formula & symmetry & method & remark & result \\
\hline
ZnCuMg₂ & Cmcm & r²SCAN & - & per-atom electron population of the occupied Cu(3d) states 9.8; band center ε_3d − EF of occupied Cu states -3.43 eV; per-atom electron population of the occupied Zn(3d) states 10; band center ε_3d − EF of occupied Zn states -7.71 eV \\
ZrNi4B & P6/mmm & r²SCAN & - & L* (CIELAB colour) 83; color coordinate a* 0.00; CIE 1976 b* coordinate 4; CIELAB chroma C* 4 \\
AgIrSc₂ & Fm3̄m & r²SCAN & - & L* (CIELAB colour) 71; color coordinate a* 7; CIE 1976 b* coordinate 10; CIELAB chroma C* 12 \\
VSrN₂ & P2₁/c & r²SCAN & - & bulk modulus B0 97 GPa \\
KNaSn2F6 & R3 & r²SCAN & - & hole effective mass mh* in the (001) plane 5.4 mₑ; hole effective mass along c 6.8 mₑ \\
Ga₃Co₄Ti₂ & P3̄m1 & r²SCAN & - & imaginary part of the interband dielectric function at 0.5 eV 27; imaginary part of the interband dielectric function at 0.75 eV 17; imaginary part of the interband dielectric function at 1 eV 24; imaginary part of the interband dielectric function at 1.25 eV 24; imaginary part of the interband dielectric function at 1.5 eV 17; imaginary part of the interband dielectric function at 2 eV 25 \\
Y₃CeTl₄S₈ & R3̄m & r2SCAN+rVV10 & - & effective mass of electrons 1.30 mₑ \\
ordered K₀.₅Na₀.₅BeF₃ & C2/c & r²SCAN & - & shortest Be–F bond length 1.51 angstrom; shortest Na–F bond length 2.27 angstrom; shortest K–F bond length 2.66 angstrom \\
PaPb₂Na₃Te₆ & C2/m & r2SCAN+rVV10 & - & per-atom electron population of the occupied Te(5s) states 1.7; normalized first moment of the occupied Te 5s projected density of states about the VBM -10.23 eV; per-atom electron population of the occupied Te(5p) states 4.6; normalized first moment of the occupied Te 5p projected density of states about the VBM -1.64 eV \\
Cu₂V₂Ca₃P₄ & P3̄m1 & r²SCAN & - & bare plasma frequency ωpl 2.34 eV; √⟨v_F²⟩ 3.49 ×10⁵ m/s; electrical resistivity times electron MFP 34.3 ×10⁻¹⁶ Ω m²; ωp,min 0.15 eV; largest principal value of ωp 2.86 eV; ρλ product along the best axis 22.9 ×10⁻¹⁶ Ω m² \\
Zr2Pd3Au4 & C2/m & r²SCAN & - & average imaginary part of the interband relative permittivity (800–2500 nm) 29 \\
AgWP₂O₈ & C2/m & r2SCAN+U & - & volume per atom 14.3 Å3/atom \\
Fe3O2F4 & Cmmm & HSE06 & - & highest Fe on-site moment magnitude within atom-centered spheres 4.07 μB; highest O on-site moment magnitude within atom-centered spheres 0.25 μB \\
C₁₉H₁₈OS & P1̄ & HSE06 & - & theoretical smallest valence-to-conduction band separation at the same k-point 3.16 eV; bandgap calculated with spin–orbit coupling (SOC) 3.10 eV \\
Cu₂Bi₂LaO₄Te₂ & I4/mmm & r2SCAN+rVV10 & metallic, and in good metals electrons carry most of the heat & K/μ 1.94; longitudinal acoustic velocity 3.74 km s⁻¹; vt 2.07 km s⁻¹; vm 2.30 km s⁻¹; Debye temperature θD 257 K; amorphous limit of the lattice thermal conductivity 0.62 W/(m K) \\
SnP₄O₁₁ & Cmce & r²SCAN & - & hole effective mass along c 4.6 mₑ; hole effective mass along the b axis 7.8 mₑ; hole effective mass along a 12 mₑ \\